{"compound": "ZnMgSe2", "space_group": "P4/mmm, no. 123", "system": "under +2.25% shear between [110] and [001]", "method": "GGA-PBE", "energy relative to the unstrained cell [meV/atom]": 1.240, "shear stress [GPa]": 0.875}
{"compound": "SnHfS2Se2", "space_group": "P3m1, no. 156", "system": "-3.6% biaxial strain parallel to (0001)", "method": "GGA-PBE", "calculated band gap [eV]": 0.2}
{"compound": "Hf", "space_group": "P6/mmm", "method": "LDA", "remark": "doubtful", "mean distance to the nearest neighbour [Å]": 2.879, "mean distance from the Hf site to its first shell of neighbours [Å]": 3.097}
{"compound": "CSnO4", "space_group": "P21, no. 4", "method": "GGA-PBE", "mean electron mass [m_e]": 0.49}